{"compound": "tetragonal RuLaGe3", "space_group": "I4mm", "system": "substitutional arsenic impurity at the germanium site (5-fold site), 1 of 15 replaced", "method": "PET-MAD-S 1.6 (machine-learned potential)", "substitutional energy [eV]": -0.54}
{"compound": "tetragonal BiMg8", "space_group": "I4/mmm", "system": "neutral missing magnesium atom (next to 2 Bi and 10 Mg), calculated in a cell of 72 atoms", "method": "SCAN", "remark": "doubtful", "density of states N(E) averaged over approximately EF ± 0.4 eV [states/eV per atom]": 0.382}
{"compound": "monoclinic In3Ag7", "space_group": "C2/m", "system": "(100) surface plane, 14.6 Å slab", "method": "r²SCAN+D3(BJ)-ATM", "specific surface energy [J m⁻²]": 1.01}
{"compound": "trigonal Sc2Se3", "space_group": "P-3m1", "system": "isolated sheet, 1L", "method": "HSE06+D3", "mean nearest-neighbour distance [Å]": 2.648, "thickness between the outermost atoms [Å]": 6.230, "unit-cell parameter a [Å]": 3.860}
{"compound": "hexagonal Ta4B3Sn", "space_group": "P63/mmc", "system": "neutral missing boron atom (site 2 of 2), calculated in a cell of 48 atoms", "method": "r²SCAN+SOC", "density of states N(E) averaged over approximately EF ± 0.4 eV [states/eV per atom]": 0.269}
{"compound": "tetragonal Cu2Ag3", "space_group": "I4/mmm", "system": "(110) surface plane, 5.9 Å slab", "method": "MEAM (force field)", "specific surface energy [J m⁻²]": 1.04}
{"compound": "tetragonal AlAg4", "space_group": "I4/m", "system": "(110) surface plane, 4.5 Å slab", "method": "HSE06", "calculated band-gap energy [eV]": 0.00}
{"compound": "tetragonal MnNaK2Cl6", "space_group": "I4/m", "system": "substitutional cesium impurity at the potassium site, 1 of 6 replaced", "method": "r²SCAN+rVV10", "total magnetic moment per cell [μ_B]": 12, "maximum local spin moment [μ_B]": 3.739}
{"compound": "ScCo4Sb2", "space_group": "P42/mnm", "system": "Lu substituting for Sc, 1 in 4", "method": "SevenNet-l3i5 (machine-learned potential)", "substitutional energy [eV]": 0.02}
{"compound": "Zr2VAl3", "space_group": "R-3m", "method": "r²SCAN", "unit-cell parameter a [Å]": 5.309, "unit cell dimension c [Å]": 12.98}
{"compound": "tetragonal NbGaO4", "space_group": "I-4", "system": "substitutional magnesium impurity at the gallium site, 1 of 4 replaced", "method": "GGA-PBEsol", "total magnetic moment per cell [μ_B]": 1, "maximum local spin moment [μ_B]": 0.104}
{"compound": "hexagonal Co3Ta", "space_group": "P63/mmc", "system": "(10-10) surface plane, 8.8 Å slab", "method": "HSE06", "E_vac − EF [eV]": 4.66}
{"compound": "tetragonal ScAsS4", "space_group": "I-4", "method": "HSE06", "mean atomic volume [A^3/atom]": 27.3}
{"compound": "hexagonal OsScGe", "space_group": "P-62m", "system": "neutral missing osmium atom, 27-atom simulation cell, with respect to the elemental phases", "method": "r²SCAN", "ΔEf [eV]": 1.05}
{"compound": "cubic AgIrSc2", "space_group": "Fm-3m", "system": "(110) surface plane, 4.6 Å slab", "method": "r²SCAN", "density of states N(E) averaged over approximately EF ± 0.2 eV [states/eV per atom]": 0.836}
{"compound": "hexagonal NbZrHf2N4", "space_group": "P-6m2", "system": "(11-20) surface plane, 6.2 Å slab", "method": "GGA-PBEsol", "E_vac − EF [eV]": 3.98}
{"compound": "orthorhombic In2Al2Cu2Fe", "space_group": "F222", "method": "GGA-PBEsol", "density of states N(E) averaged over approximately EF ± 0.4 eV [states/eV per atom]": 0.565, "spin polarisation near the Fermi level [%]": -26.35, "maximum local spin moment [μ_B]": 0.549, "mixing enthalpy with respect to I4/mmm FeCu2Al4 and I4/mmm FeCu2In4 [meV/atom]": 64.92}
{"compound": "monoclinic YCaO2Cl", "space_group": "C2/m", "system": "(010) surface plane, 3.9 Å slab", "method": "HSE06", "calculated direct gap Eg,dir [eV]": 4.894}
{"compound": "trigonal PdPt2Sr6", "space_group": "P-31m", "method": "r²SCAN", "heat of formation [eV per atom]": -0.61}
{"compound": "rhombohedral ordered K0.5Na0.5Sr0.5Ca0.5Br3", "space_group": "R3", "method": "HSE06+BSE", "refractive index at λ = 589 nm from the Bethe–Salpeter equation": 1.872}
{"compound": "rhombohedral CsO3Br", "space_group": "R3m", "system": "(11-20) surface plane, 12.9 Å slab", "method": "PBEsol+D3", "calculated band-gap energy [eV]": 4.49}
{"compound": "Ti3Ta2Ge3", "space_group": "P63/mcm", "method": "r²SCAN", "unit-cell parameter a [Å]": 7.620, "unit cell dimension c [Å]": 5.304}
{"compound": "monoclinic Al2La8Ge", "space_group": "C2/m", "system": "(010) surface plane, 7.8 Å slab", "method": "HSE06", "calculated band-gap energy [eV]": 0.00}
{"compound": "tetragonal Bi4Sc5Te", "space_group": "I4/m", "system": "(110) surface plane, 13.2 Å slab", "method": "r²SCAN", "density of states N(E) averaged over approximately EF ± 0.2 eV [states/eV per atom]": 0.311}
{"compound": "scheelite-type BaWO4", "space_group": "I41/a", "system": "Ce substituting for Ba, 1 in 4", "method": "TASK", "total magnetic moment per cell [μ_B]": 2, "maximum local spin moment [μ_B]": 1.082}
{"compound": "monoclinic MoMgO4", "space_group": "C2/c", "system": "isolated sheet, 2L", "method": "r²SCAN+D3(BJ)", "cleavage energy [J m⁻²]": 0.44}
{"compound": "tetragonal Ni4Ir3", "space_group": "I4/mmm", "system": "substitutional platinum impurity at the iridium site (next to 8 Ir and 4 Ni), 1 of 15 replaced", "method": "GGA-PBEsol", "density of states N(E) averaged over approximately EF ± 0.4 eV [states/eV per atom]": 1.560}
{"compound": "trigonal Sn2Ca6O", "space_group": "P-3m1", "system": "(0001) surface plane, 11.3 Å slab", "method": "HISS", "calculated band-gap energy [eV]": 0.00}
{"compound": "monoclinic GaLa3O", "space_group": "C2/m", "system": "neutral missing lanthanum atom (15-fold site), 30-atom simulation cell, with respect to the elemental phases", "method": "GGA-PBEsol", "ΔEf [eV]": 2.36}
{"compound": "Ta3B4", "space_group": "Immm", "system": "Fe substituting for Ta (7-fold site), 1 in 15", "method": "r²SCAN", "substitutional energy [eV]": 1.82}
{"compound": "NbRh3", "space_group": "Pm-3m", "system": "Ca substituting for Nb, 25% Ca", "method": "HSE06", "density of states N(E) averaged over approximately EF ± 0.4 eV [states/eV per atom]": 0.556}
{"compound": "rhombohedral GeSi5", "space_group": "R32", "system": "(0001) surface plane, 12.7 Å film with H-terminated surfaces", "method": "SCAN", "ionization energy [eV]": 4.67}